Relaxed structures from a DFT study of these cases:
- a 2-atom Sn cluster on bare C54-TiSi2(001)
- a single Sn adatom on bare C54-TiSi2(001)
- a 3-atom Sn cluster on bare C54-TiSi2(001)
- a 4-atom Sn cluster on bare C54-TiSi2(001)
- a 5-atom Sn cluster on bare C54-TiSi2(001)
- a 6-atom Sn cluster on bare C54-TiSi2(001)

They can include metastable forms and reference structures, such as a clean host or a free molecule. Learned potentials proposed many of the starting structures, and made any amorphous part.

A slab (Si64Sn4Ti32), relaxed in r2SCAN+rVV10 with the first 48 atoms held:
100
Lattice="12.5473 0 0 -1.763 12.492 0 0 0 25" pbc="T T F"
Si 4.962 0.254 2
Ti 2.242 0.781 2
Si 12.07 1.307 2
Si 9.447 1.816 2
Ti 6.727 2.342 2
Si 4.008 2.869 2
Si 1.384 3.377 2
Ti 11.212 3.904 2
Si 8.493 4.43 2
Si 5.869 4.938 2
Ti 3.15 5.465 2
Si 0.43 5.992 2
Si 10.354 6.5 2
Ti 7.634 7.027 2
Si 4.915 7.553 2
Si 2.292 8.062 2
Ti -0.428 8.588 2
Si 9.4 9.115 2
Si 6.776 9.623 2
Ti 4.057 10.15 2
Si 1.338 10.676 2
Si -1.286 11.184 2
Ti 8.542 11.711 2
Si 5.822 12.238 2
Ti 0 0 4.127
Si 9.828 0.527 4.127
Si 7.204 1.035 4.127
Ti 4.485 1.562 4.127
Si 1.765 2.088 4.127
Si 11.689 2.596 4.127
Ti 8.97 3.123 4.127
Si 6.25 3.65 4.127
Si 3.627 4.158 4.127
Ti 0.907 4.684 4.127
Si 10.735 5.211 4.127
Si 8.111 5.719 4.127
Ti 5.392 6.246 4.127
Si 2.673 6.773 4.127
Si 0.049 7.281 4.127
Ti 9.877 7.807 4.127
Si 7.158 8.334 4.127
Si 4.534 8.842 4.127
Ti 1.814 9.369 4.127
Si -0.905 9.896 4.127
Si 9.019 10.404 4.127
Ti 6.299 10.93 4.127
Si 3.58 11.457 4.127
Si 0.956 11.965 4.127
Si 4.48 5.198 6.227
Si 6.29 7.292 6.244
Si 2.709 10.436 6.241
Ti 4.486 12.482 6.225
Si 3.549 0.544 6.252
Si 0.926 1.069 6.264
Ti 10.748 1.559 6.321
Si 8.072 2.029 6.288
Si 5.438 2.531 6.252
Ti 2.715 3.13 6.273
Si -0.032 3.688 6.306
Si 9.898 4.135 6.289
Ti 7.187 4.667 6.345
Si 1.835 5.688 6.31
Ti -0.863 6.254 6.266
Si 8.966 6.779 6.265
Ti 3.609 7.805 6.322
Si 0.906 8.328 6.266
Si 10.783 8.844 6.269
Ti 8.062 9.381 6.315
Si 5.33 9.947 6.272
Ti 0.016 10.943 6.304
Si 9.834 11.473 6.303
Si 7.262 11.96 6.314
Si 3.266 1.765 8.339
Ti 4.998 3.855 8.315
Ti 5.69 8.589 8.342
Si 3.035 9.292 8.339
Si 5.854 1.236 8.412
Si 10.483 2.972 8.44
Si 7.535 3.13 8.392
Si 2.373 4.462 8.439
Si -0.561 4.986 8.433
Ti 9.326 5.437 8.408
Si 6.639 6.186 8.363
Si 4.135 6.273 8.363
Ti 1.35 7.01 8.423
Si 11.151 7.598 8.371
Si 8.599 7.968 8.379
Si 0.517 9.494 8.373
Ti 10.373 10.148 8.418
Ti 2.239 11.739 8.397
Si -0.407 12.421 8.368
Si 11.455 0.325 8.47
Ti 8.612 0.785 8.503
Ti 0.55 2.429 8.455
Si 7.281 10.645 8.463
Si 4.886 11.296 8.46
Sn 8.673 11.468 10.506
Sn 8.932 3.413 10.582
Sn 0.918 4.777 10.568
Sn 11.392 1.818 10.911

A slab (Si64Sn4Ti32), relaxed in RPBE with the first 48 atoms held:
100
Lattice="12.5473 0 0 -1.763 12.492 0 0 0 25" pbc="T T F"
Si 4.962 0.254 2
Ti 2.242 0.781 2
Si 12.07 1.307 2
Si 9.447 1.816 2
Ti 6.727 2.342 2
Si 4.008 2.869 2
Si 1.384 3.377 2
Ti 11.212 3.904 2
Si 8.493 4.43 2
Si 5.869 4.938 2
Ti 3.15 5.465 2
Si 0.43 5.992 2
Si 10.354 6.5 2
Ti 7.634 7.027 2
Si 4.915 7.553 2
Si 2.292 8.062 2
Ti -0.428 8.588 2
Si 9.4 9.115 2
Si 6.776 9.623 2
Ti 4.057 10.15 2
Si 1.338 10.676 2
Si -1.286 11.184 2
Ti 8.542 11.711 2
Si 5.822 12.238 2
Ti 0 0 4.127
Si 9.828 0.527 4.127
Si 7.204 1.035 4.127
Ti 4.485 1.562 4.127
Si 1.765 2.088 4.127
Si 11.689 2.596 4.127
Ti 8.97 3.123 4.127
Si 6.25 3.65 4.127
Si 3.627 4.158 4.127
Ti 0.907 4.684 4.127
Si 10.735 5.211 4.127
Si 8.111 5.719 4.127
Ti 5.392 6.246 4.127
Si 2.673 6.773 4.127
Si 0.049 7.281 4.127
Ti 9.877 7.807 4.127
Si 7.158 8.334 4.127
Si 4.534 8.842 4.127
Ti 1.814 9.369 4.127
Si -0.905 9.896 4.127
Si 9.019 10.404 4.127
Ti 6.299 10.93 4.127
Si 3.58 11.457 4.127
Si 0.956 11.965 4.127
Ti 6.282 -0.001 6.273
Si 3.551 0.545 6.291
Si 0.909 1.059 6.298
Ti 10.747 1.563 6.316
Si 8.046 2.072 6.292
Si 5.426 2.551 6.296
Ti 2.69 3.112 6.295
Si -0.038 3.676 6.333
Si 9.897 4.168 6.299
Ti 7.174 4.673 6.328
Si 4.458 5.197 6.28
Si 8.909 6.827 6.337
Si 6.312 7.281 6.343
Ti 3.617 7.806 6.341
Si 0.907 8.305 6.336
Si 10.832 8.839 6.318
Ti 8.055 9.382 6.292
Si 5.366 9.924 6.329
Si 2.75 10.417 6.286
Ti 0.028 10.939 6.347
Si 9.853 11.443 6.297
Si 7.244 11.951 6.312
Si 1.82 5.701 6.364
Ti -0.862 6.246 6.373
Si 11.281 0.155 8.426
Si 3.208 1.78 8.419
Si 10.233 2.974 8.445
Si 7.669 3.236 8.415
Ti 4.973 3.835 8.425
Si 4.088 6.306 8.443
Si 3.204 9.314 8.438
Ti 2.278 11.761 8.45
Si -0.454 12.407 8.431
Ti 8.568 0.769 8.486
Si 5.859 1.265 8.464
Ti 0.432 2.372 8.5
Si 2.36 4.427 8.495
Ti 9.271 5.47 8.481
Si 6.567 5.966 8.504
Si 11.04 7.503 8.54
Si 8.623 8.279 8.539
Ti 5.832 8.625 8.497
Si 0.715 9.578 8.46
Ti 10.453 10.19 8.48
Si 7.633 10.714 8.459
Si 4.966 11.276 8.506
Si -0.639 4.848 8.584
Ti 1.334 6.976 8.554
Sn 0.968 4.515 10.737
Sn 7.558 7.097 10.678
Sn -0.426 8.762 10.709
Sn 10.797 6.052 11.008

A slab (Si64Sn4Ti32), relaxed in PBEsol with the first 48 atoms held:
100
Lattice="12.5473 0 0 -1.763 12.492 0 0 0 25" pbc="T T F"
Si 4.962 0.254 2
Ti 2.242 0.781 2
Si 12.07 1.307 2
Si 9.447 1.816 2
Ti 6.727 2.342 2
Si 4.008 2.869 2
Si 1.384 3.377 2
Ti 11.212 3.904 2
Si 8.493 4.43 2
Si 5.869 4.938 2
Ti 3.15 5.465 2
Si 0.43 5.992 2
Si 10.354 6.5 2
Ti 7.634 7.027 2
Si 4.915 7.553 2
Si 2.292 8.062 2
Ti -0.428 8.588 2
Si 9.4 9.115 2
Si 6.776 9.623 2
Ti 4.057 10.15 2
Si 1.338 10.676 2
Si -1.286 11.184 2
Ti 8.542 11.711 2
Si 5.822 12.238 2
Ti 0 0 4.127
Si 9.828 0.527 4.127
Si 7.204 1.035 4.127
Ti 4.485 1.562 4.127
Si 1.765 2.088 4.127
Si 11.689 2.596 4.127
Ti 8.97 3.123 4.127
Si 6.25 3.65 4.127
Si 3.627 4.158 4.127
Ti 0.907 4.684 4.127
Si 10.735 5.211 4.127
Si 8.111 5.719 4.127
Ti 5.392 6.246 4.127
Si 2.673 6.773 4.127
Si 0.049 7.281 4.127
Ti 9.877 7.807 4.127
Si 7.158 8.334 4.127
Si 4.534 8.842 4.127
Ti 1.814 9.369 4.127
Si -0.905 9.896 4.127
Si 9.019 10.404 4.127
Ti 6.299 10.93 4.127
Si 3.58 11.457 4.127
Si 0.956 11.965 4.127
Ti 6.28 0.003 6.245
Si 3.564 0.538 6.246
Si 8.054 2.072 6.248
Si 5.413 2.563 6.249
Si 4.468 5.199 6.236
Si 2.735 10.419 6.24
Si 0.894 1.066 6.258
Ti 10.744 1.564 6.289
Ti 2.691 3.111 6.267
Si -0.026 3.674 6.286
Si 9.882 4.171 6.255
Ti 7.173 4.669 6.285
Si 1.807 5.71 6.31
Ti -0.862 6.244 6.307
Si 8.916 6.825 6.293
Si 6.302 7.285 6.295
Ti 3.618 7.807 6.313
Si 0.915 8.299 6.289
Si 10.825 8.842 6.271
Ti 8.054 9.388 6.252
Si 5.379 9.915 6.283
Ti 0.028 10.94 6.312
Si 9.867 11.438 6.254
Si 7.234 11.956 6.265
Si 11.287 0.144 8.349
Si 3.212 1.752 8.342
Si 7.663 3.239 8.339
Ti 4.959 3.851 8.336
Ti 8.556 0.773 8.393
Si 5.843 1.312 8.37
Ti 0.441 2.382 8.417
Si 10.23 2.985 8.37
Si 2.353 4.46 8.398
Ti 9.274 5.467 8.395
Si 6.574 5.961 8.406
Si 4.09 6.305 8.371
Si 11.033 7.489 8.413
Si 8.637 8.272 8.436
Ti 5.855 8.62 8.41
Si 3.229 9.331 8.359
Si 0.737 9.584 8.372
Ti 10.455 10.184 8.395
Si 7.634 10.729 8.377
Si 5.001 11.242 8.408
Ti 2.299 11.756 8.361
Si -0.453 12.41 8.361
Si -0.653 4.853 8.456
Ti 1.303 6.972 8.465
Sn 7.599 7.086 10.514
Sn -0.465 8.729 10.524
Sn 0.92 4.559 10.567
Sn 10.808 6.063 10.839

A slab (Si64Sn4Ti32), relaxed in RPBE with the first 48 atoms held:
100
Lattice="12.5473 0 0 -1.763 12.492 0 0 0 25" pbc="T T F"
Si 4.962 0.254 2
Ti 2.242 0.781 2
Si 12.07 1.307 2
Si 9.447 1.816 2
Ti 6.727 2.342 2
Si 4.008 2.869 2
Si 1.384 3.377 2
Ti 11.212 3.904 2
Si 8.493 4.43 2
Si 5.869 4.938 2
Ti 3.15 5.465 2
Si 0.43 5.992 2
Si 10.354 6.5 2
Ti 7.634 7.027 2
Si 4.915 7.553 2
Si 2.292 8.062 2
Ti -0.428 8.588 2
Si 9.4 9.115 2
Si 6.776 9.623 2
Ti 4.057 10.15 2
Si 1.338 10.676 2
Si -1.286 11.184 2
Ti 8.542 11.711 2
Si 5.822 12.238 2
Ti 0 0 4.127
Si 9.828 0.527 4.127
Si 7.204 1.035 4.127
Ti 4.485 1.562 4.127
Si 1.765 2.088 4.127
Si 11.689 2.596 4.127
Ti 8.97 3.123 4.127
Si 6.25 3.65 4.127
Si 3.627 4.158 4.127
Ti 0.907 4.684 4.127
Si 10.735 5.211 4.127
Si 8.111 5.719 4.127
Ti 5.392 6.246 4.127
Si 2.673 6.773 4.127
Si 0.049 7.281 4.127
Ti 9.877 7.807 4.127
Si 7.158 8.334 4.127
Si 4.534 8.842 4.127
Ti 1.814 9.369 4.127
Si -0.905 9.896 4.127
Si 9.019 10.404 4.127
Ti 6.299 10.93 4.127
Si 3.58 11.457 4.127
Si 0.956 11.965 4.127
Si 3.528 0.557 6.317
Si 0.92 1.05 6.342
Si 8.084 2.024 6.301
Si 5.432 2.544 6.299
Ti 2.696 3.121 6.295
Si 9.891 4.149 6.331
Si 4.461 5.216 6.28
Ti -0.868 6.253 6.312
Si 8.953 6.8 6.318
Si 6.293 7.31 6.293
Ti 3.595 7.82 6.344
Si 0.891 8.337 6.304
Si 10.808 8.819 6.297
Ti 8.078 9.372 6.28
Si 5.352 9.937 6.325
Si 2.736 10.434 6.294
Ti 0.015 10.939 6.321
Si 9.848 11.449 6.29
Ti 4.504 12.486 6.278
Ti 10.751 1.558 6.359
Si -0.033 3.664 6.37
Ti 7.182 4.685 6.359
Si 1.836 5.685 6.37
Si 7.246 11.94 6.356
Si 7.523 3.14 8.391
Ti 4.997 3.888 8.411
Si 6.633 6.167 8.424
Si 4.1 6.346 8.449
Si 11.083 7.573 8.434
Si 3.091 9.281 8.43
Si 0.525 9.548 8.443
Si 11.29 0.175 8.486
Si 5.798 1.239 8.495
Si 3.233 1.847 8.467
Si 10.4 2.982 8.542
Si 2.403 4.318 8.544
Si -0.559 4.978 8.528
Ti 9.306 5.461 8.489
Ti 1.391 7.058 8.496
Si 8.519 8.102 8.49
Ti 5.793 8.633 8.475
Ti 10.364 10.132 8.452
Si 7.686 10.603 8.505
Si 4.994 11.255 8.496
Ti 2.232 11.748 8.486
Si -0.483 12.298 8.472
Ti 8.578 0.765 8.59
Ti 0.462 2.366 8.612
Sn 1.054 5.114 10.688
Sn 8.719 3.411 10.753
Sn 10.675 1.087 10.966
Sn 11.545 3.63 12.16

A slab (Si64Sn4Ti32), relaxed in PBEsol with the first 48 atoms held:
100
Lattice="12.5473 0 0 -1.763 12.492 0 0 0 25" pbc="T T F"
Si 4.962 0.254 2
Ti 2.242 0.781 2
Si 12.07 1.307 2
Si 9.447 1.816 2
Ti 6.727 2.342 2
Si 4.008 2.869 2
Si 1.384 3.377 2
Ti 11.212 3.904 2
Si 8.493 4.43 2
Si 5.869 4.938 2
Ti 3.15 5.465 2
Si 0.43 5.992 2
Si 10.354 6.5 2
Ti 7.634 7.027 2
Si 4.915 7.553 2
Si 2.292 8.062 2
Ti -0.428 8.588 2
Si 9.4 9.115 2
Si 6.776 9.623 2
Ti 4.057 10.15 2
Si 1.338 10.676 2
Si -1.286 11.184 2
Ti 8.542 11.711 2
Si 5.822 12.238 2
Ti 0 0 4.127
Si 9.828 0.527 4.127
Si 7.204 1.035 4.127
Ti 4.485 1.562 4.127
Si 1.765 2.088 4.127
Si 11.689 2.596 4.127
Ti 8.97 3.123 4.127
Si 6.25 3.65 4.127
Si 3.627 4.158 4.127
Ti 0.907 4.684 4.127
Si 10.735 5.211 4.127
Si 8.111 5.719 4.127
Ti 5.392 6.246 4.127
Si 2.673 6.773 4.127
Si 0.049 7.281 4.127
Ti 9.877 7.807 4.127
Si 7.158 8.334 4.127
Si 4.534 8.842 4.127
Ti 1.814 9.369 4.127
Si -0.905 9.896 4.127
Si 9.019 10.404 4.127
Ti 6.299 10.93 4.127
Si 3.58 11.457 4.127
Si 0.956 11.965 4.127
Si 8.96 6.773 6.249
Si 2.725 10.417 6.245
Si 3.542 0.532 6.256
Si 0.91 1.05 6.288
Ti 10.778 1.561 6.289
Si 8.022 2.103 6.291
Si 5.415 2.557 6.302
Ti 2.706 3.102 6.266
Si -0.011 3.648 6.309
Si 9.921 4.152 6.259
Ti 7.172 4.699 6.271
Si 4.495 5.183 6.261
Si 1.842 5.686 6.299
Ti 11.661 6.263 6.271
Si 6.305 7.29 6.256
Ti 3.615 7.803 6.307
Si 0.915 8.309 6.251
Si 10.795 8.835 6.254
Ti 8.081 9.382 6.285
Si 5.373 9.916 6.266
Ti 0.011 10.919 6.27
Si 9.843 11.484 6.274
Si 7.225 11.995 6.27
Ti 4.511 12.486 6.268
Si 3.084 9.256 8.344
Si 0.498 9.493 8.331
Ti 8.437 0.771 8.437
Si 5.667 1.165 8.443
Si 3.14 1.714 8.377
Si 10.147 2.773 8.404
Si 7.76 3.477 8.399
Ti 5.043 3.89 8.409
Si 2.398 4.373 8.395
Si -0.36 5.066 8.383
Ti 9.451 5.489 8.35
Si 6.706 6.109 8.353
Si 4.138 6.356 8.381
Ti 1.432 7.043 8.407
Si 11.175 7.638 8.366
Si 8.583 7.987 8.359
Ti 5.838 8.611 8.378
Ti 10.359 10.163 8.365
Si 7.649 10.797 8.369
Si 4.953 11.125 8.375
Ti 2.145 11.679 8.374
Si -0.513 12.293 8.361
Si 11.267 0.235 8.483
Ti 0.424 2.369 8.483
Sn 6.769 2.313 10.504
Sn 10.854 4.158 10.581
Sn 1.181 4.965 10.615
Sn 10.264 1.282 10.781

A slab (Si64Sn5Ti32), relaxed in r2SCAN+rVV10 with the first 48 atoms held:
101
Lattice="12.5473 0 0 -1.763 12.492 0 0 0 25" pbc="T T F"
Si 4.962 0.254 2
Ti 2.242 0.781 2
Si 12.07 1.307 2
Si 9.447 1.816 2
Ti 6.727 2.342 2
Si 4.008 2.869 2
Si 1.384 3.377 2
Ti 11.212 3.904 2
Si 8.493 4.43 2
Si 5.869 4.938 2
Ti 3.15 5.465 2
Si 0.43 5.992 2
Si 10.354 6.5 2
Ti 7.634 7.027 2
Si 4.915 7.553 2
Si 2.292 8.062 2
Ti -0.428 8.588 2
Si 9.4 9.115 2
Si 6.776 9.623 2
Ti 4.057 10.15 2
Si 1.338 10.676 2
Si -1.286 11.184 2
Ti 8.542 11.711 2
Si 5.822 12.238 2
Ti 0 0 4.127
Si 9.828 0.527 4.127
Si 7.204 1.035 4.127
Ti 4.485 1.562 4.127
Si 1.765 2.088 4.127
Si 11.689 2.596 4.127
Ti 8.97 3.123 4.127
Si 6.25 3.65 4.127
Si 3.627 4.158 4.127
Ti 0.907 4.684 4.127
Si 10.735 5.211 4.127
Si 8.111 5.719 4.127
Ti 5.392 6.246 4.127
Si 2.673 6.773 4.127
Si 0.049 7.281 4.127
Ti 9.877 7.807 4.127
Si 7.158 8.334 4.127
Si 4.534 8.842 4.127
Ti 1.814 9.369 4.127
Si -0.905 9.896 4.127
Si 9.019 10.404 4.127
Ti 6.299 10.93 4.127
Si 3.58 11.457 4.127
Si 0.956 11.965 4.127
Si 9.891 4.165 6.238
Ti 6.276 0.019 6.264
Si 3.567 0.533 6.266
Si 0.913 1.059 6.263
Ti 10.764 1.548 6.312
Si 8.071 2.056 6.251
Si 5.413 2.58 6.258
Ti 2.694 3.119 6.269
Si -0.029 3.686 6.327
Ti 7.161 4.685 6.316
Si 4.446 5.254 6.29
Si 1.856 5.69 6.31
Ti -0.865 6.231 6.278
Si 8.926 6.793 6.253
Si 6.295 7.335 6.261
Ti 3.624 7.805 6.284
Si 0.876 8.327 6.283
Si 10.811 8.781 6.307
Ti 8.089 9.352 6.26
Si 5.363 9.924 6.32
Si 2.77 10.383 6.295
Ti 0.021 10.945 6.283
Si 9.891 11.418 6.255
Si 7.25 11.925 6.293
Si 10.216 3.032 8.338
Si 11.32 0.057 8.383
Ti 8.623 0.77 8.399
Si 5.809 1.397 8.368
Si 3.241 1.789 8.365
Ti 0.445 2.364 8.434
Si 7.709 3.171 8.355
Ti 5.056 3.944 8.371
Ti 9.225 5.424 8.362
Si 6.58 6.201 8.352
Ti 1.223 6.962 8.417
Si 8.566 7.98 8.361
Si 3.016 8.927 8.443
Si 0.643 9.671 8.377
Ti 10.468 10.119 8.409
Si 7.822 10.617 8.397
Si 4.968 11.393 8.44
Ti 2.274 11.739 8.388
Si -0.46 12.397 8.351
Si 2.441 4.387 8.46
Si -0.667 4.926 8.483
Si 4.027 6.457 8.504
Si 11.016 7.356 8.489
Ti 5.818 8.658 8.456
Sn -0.377 8.568 10.521
Sn 0.899 4.611 10.56
Sn 3.72 10.27 10.578
Sn 6.571 11.145 10.612
Sn 2.659 7.274 10.914

A slab (Si64Sn5Ti32), relaxed in r2SCAN+rVV10 with the first 48 atoms held:
101
Lattice="12.5473 0 0 -1.763 12.492 0 0 0 25" pbc="T T F"
Si 4.962 0.254 2
Ti 2.242 0.781 2
Si 12.07 1.307 2
Si 9.447 1.816 2
Ti 6.727 2.342 2
Si 4.008 2.869 2
Si 1.384 3.377 2
Ti 11.212 3.904 2
Si 8.493 4.43 2
Si 5.869 4.938 2
Ti 3.15 5.465 2
Si 0.43 5.992 2
Si 10.354 6.5 2
Ti 7.634 7.027 2
Si 4.915 7.553 2
Si 2.292 8.062 2
Ti -0.428 8.588 2
Si 9.4 9.115 2
Si 6.776 9.623 2
Ti 4.057 10.15 2
Si 1.338 10.676 2
Si -1.286 11.184 2
Ti 8.542 11.711 2
Si 5.822 12.238 2
Ti 0 0 4.127
Si 9.828 0.527 4.127
Si 7.204 1.035 4.127
Ti 4.485 1.562 4.127
Si 1.765 2.088 4.127
Si 11.689 2.596 4.127
Ti 8.97 3.123 4.127
Si 6.25 3.65 4.127
Si 3.627 4.158 4.127
Ti 0.907 4.684 4.127
Si 10.735 5.211 4.127
Si 8.111 5.719 4.127
Ti 5.392 6.246 4.127
Si 2.673 6.773 4.127
Si 0.049 7.281 4.127
Ti 9.877 7.807 4.127
Si 7.158 8.334 4.127
Si 4.534 8.842 4.127
Ti 1.814 9.369 4.127
Si -0.905 9.896 4.127
Si 9.019 10.404 4.127
Ti 6.299 10.93 4.127
Si 3.58 11.457 4.127
Si 0.956 11.965 4.127
Ti 6.253 0.016 6.214
Ti 2.689 3.117 6.222
Si 3.535 0.575 6.276
Si 0.905 1.071 6.254
Ti 10.754 1.565 6.307
Si 8.04 2.078 6.258
Si 5.442 2.571 6.299
Si -0.046 3.69 6.277
Si 9.886 4.188 6.303
Ti 7.17 4.67 6.296
Si 4.469 5.172 6.258
Si 1.863 5.673 6.309
Ti 11.665 6.235 6.26
Si 8.939 6.783 6.322
Si 6.319 7.288 6.271
Ti 3.592 7.815 6.312
Si 0.896 8.314 6.269
Si 10.816 8.791 6.341
Ti 8.086 9.368 6.303
Si 5.331 9.957 6.292
Si 2.72 10.429 6.27
Ti 0.026 10.939 6.308
Si 9.872 11.432 6.272
Si 7.226 11.95 6.261
Si 11.267 0.106 8.375
Ti 8.561 0.77 8.388
Si 5.87 1.212 8.422
Si 3.134 1.898 8.421
Ti 0.399 2.386 8.399
Si 10.216 2.971 8.392
Si 7.707 3.275 8.418
Si 2.331 4.318 8.421
Si -0.284 4.972 8.398
Si 6.658 6.08 8.433
Si 4.125 6.361 8.389
Si 8.348 8.037 8.437
Ti 5.712 8.604 8.412
Si 0.609 9.499 8.361
Ti 10.372 10.141 8.444
Si 7.48 10.712 8.376
Si 4.872 11.322 8.422
Ti 2.192 11.757 8.374
Si -0.498 12.432 8.359
Ti 5.008 3.883 8.46
Ti 9.37 5.506 8.543
Ti 1.52 7.028 8.465
Si 11.473 7.45 8.471
Si 3.128 9.266 8.503
Sn 9.992 8.093 10.517
Sn 6.897 4.617 10.65
Sn 3.569 7.691 10.676
Sn 6.556 7.819 10.904
Sn 8.603 6.245 12.311

A slab (Si64Sn5Ti32), relaxed in r2SCAN+rVV10 with the first 48 atoms held:
101
Lattice="12.5473 0 0 -1.763 12.492 0 0 0 25" pbc="T T F"
Si 4.962 0.254 2
Ti 2.242 0.781 2
Si 12.07 1.307 2
Si 9.447 1.816 2
Ti 6.727 2.342 2
Si 4.008 2.869 2
Si 1.384 3.377 2
Ti 11.212 3.904 2
Si 8.493 4.43 2
Si 5.869 4.938 2
Ti 3.15 5.465 2
Si 0.43 5.992 2
Si 10.354 6.5 2
Ti 7.634 7.027 2
Si 4.915 7.553 2
Si 2.292 8.062 2
Ti -0.428 8.588 2
Si 9.4 9.115 2
Si 6.776 9.623 2
Ti 4.057 10.15 2
Si 1.338 10.676 2
Si -1.286 11.184 2
Ti 8.542 11.711 2
Si 5.822 12.238 2
Ti 0 0 4.127
Si 9.828 0.527 4.127
Si 7.204 1.035 4.127
Ti 4.485 1.562 4.127
Si 1.765 2.088 4.127
Si 11.689 2.596 4.127
Ti 8.97 3.123 4.127
Si 6.25 3.65 4.127
Si 3.627 4.158 4.127
Ti 0.907 4.684 4.127
Si 10.735 5.211 4.127
Si 8.111 5.719 4.127
Ti 5.392 6.246 4.127
Si 2.673 6.773 4.127
Si 0.049 7.281 4.127
Ti 9.877 7.807 4.127
Si 7.158 8.334 4.127
Si 4.534 8.842 4.127
Ti 1.814 9.369 4.127
Si -0.905 9.896 4.127
Si 9.019 10.404 4.127
Ti 6.299 10.93 4.127
Si 3.58 11.457 4.127
Si 0.956 11.965 4.127
Ti 6.261 0.004 6.234
Si 8.039 2.072 6.24
Ti 2.692 3.118 6.237
Ti 11.659 6.237 6.247
Si 3.536 0.581 6.291
Si 0.908 1.079 6.252
Ti 10.751 1.573 6.309
Si 5.438 2.565 6.316
Si -0.046 3.69 6.277
Si 9.881 4.187 6.285
Ti 7.178 4.672 6.308
Si 4.498 5.135 6.261
Si 1.862 5.657 6.271
Si 8.918 6.791 6.313
Si 6.319 7.268 6.279
Ti 3.601 7.799 6.333
Si 0.896 8.328 6.252
Si 10.8 8.797 6.336
Ti 8.094 9.377 6.313
Si 5.358 9.943 6.284
Si 2.706 10.449 6.252
Ti 0.021 10.943 6.335
Si 9.874 11.442 6.278
Si 7.231 11.936 6.266
Si 4.06 6.276 8.339
Si 11.29 0.127 8.378
Ti 8.586 0.777 8.367
Si 5.9 1.203 8.432
Ti 0.392 2.397 8.407
Si 10.224 3.001 8.381
Si 7.708 3.257 8.397
Si 2.274 4.343 8.429
Si -0.324 4.992 8.396
Ti 1.474 7.001 8.351
Ti 5.71 8.568 8.396
Si 3.063 9.343 8.357
Si 0.549 9.427 8.393
Ti 10.38 10.156 8.436
Si 5.006 11.289 8.436
Ti 2.213 11.772 8.394
Si -0.477 12.468 8.364
Si 3.135 1.927 8.451
Ti 5.026 3.865 8.508
Ti 9.417 5.504 8.49
Si 6.809 6.087 8.456
Si 11.453 7.415 8.463
Si 8.32 8.069 8.474
Si 7.513 10.686 8.47
Sn 10.032 8.14 10.562
Sn 7.206 4.531 10.71
Sn 5.253 6.766 10.749
Sn 7.138 9.185 10.886
Sn 8.291 6.678 12.373

A slab (Si64Sn5Ti32), relaxed in r2SCAN+rVV10 with the first 48 atoms held:
101
Lattice="12.5473 0 0 -1.763 12.492 0 0 0 25" pbc="T T F"
Si 4.962 0.254 2
Ti 2.242 0.781 2
Si 12.07 1.307 2
Si 9.447 1.816 2
Ti 6.727 2.342 2
Si 4.008 2.869 2
Si 1.384 3.377 2
Ti 11.212 3.904 2
Si 8.493 4.43 2
Si 5.869 4.938 2
Ti 3.15 5.465 2
Si 0.43 5.992 2
Si 10.354 6.5 2
Ti 7.634 7.027 2
Si 4.915 7.553 2
Si 2.292 8.062 2
Ti -0.428 8.588 2
Si 9.4 9.115 2
Si 6.776 9.623 2
Ti 4.057 10.15 2
Si 1.338 10.676 2
Si -1.286 11.184 2
Ti 8.542 11.711 2
Si 5.822 12.238 2
Ti 0 0 4.127
Si 9.828 0.527 4.127
Si 7.204 1.035 4.127
Ti 4.485 1.562 4.127
Si 1.765 2.088 4.127
Si 11.689 2.596 4.127
Ti 8.97 3.123 4.127
Si 6.25 3.65 4.127
Si 3.627 4.158 4.127
Ti 0.907 4.684 4.127
Si 10.735 5.211 4.127
Si 8.111 5.719 4.127
Ti 5.392 6.246 4.127
Si 2.673 6.773 4.127
Si 0.049 7.281 4.127
Ti 9.877 7.807 4.127
Si 7.158 8.334 4.127
Si 4.534 8.842 4.127
Ti 1.814 9.369 4.127
Si -0.905 9.896 4.127
Si 9.019 10.404 4.127
Ti 6.299 10.93 4.127
Si 3.58 11.457 4.127
Si 0.956 11.965 4.127
Si 8.036 2.087 6.217
Si 6.32 7.287 6.234
Si 5.381 9.902 6.232
Si 7.239 11.953 6.22
Si 3.538 0.568 6.295
Si 0.93 1.015 6.293
Ti 10.763 1.545 6.283
Si 5.372 2.62 6.295
Ti 2.715 3.132 6.293
Si -0.044 3.681 6.292
Si 9.889 4.121 6.309
Ti 7.185 4.691 6.317
Si 4.471 5.206 6.298
Si 1.856 5.706 6.303
Ti 11.631 6.259 6.265
Si 8.962 6.763 6.267
Ti 3.608 7.827 6.303
Si 0.903 8.318 6.273
Si 10.808 8.848 6.274
Ti 8.091 9.37 6.288
Si 2.711 10.433 6.264
Ti 0.011 10.92 6.281
Si 9.855 11.476 6.324
Ti 4.499 12.49 6.292
Ti 8.422 0.73 8.31
Si 7.649 3.17 8.338
Ti 5.914 8.625 8.34
Si 7.585 10.811 8.328
Si 5.041 11.045 8.332
Si 5.843 1.426 8.374
Ti 0.275 2.289 8.412
Si 10.116 2.751 8.44
Ti 4.877 3.886 8.449
Si -0.325 5.101 8.427
Ti 9.449 5.467 8.404
Si 6.768 6.213 8.36
Si 4.268 6.508 8.393
Ti 1.471 7.052 8.437
Si 11.226 7.647 8.37
Si 8.656 7.969 8.383
Si 3.144 9.296 8.368
Si 0.582 9.537 8.361
Ti 2.336 11.786 8.429
Si -0.314 12.252 8.412
Si 11.047 0.205 8.459
Si 2.92 1.775 8.458
Si 2.044 4.316 8.456
Ti 10.379 10.156 8.453
Sn 11.133 3.971 10.517
Sn 3.164 5.485 10.522
Sn 4.473 1.569 10.58
Sn 10.782 12.435 10.588
Sn 1.575 2.755 10.939
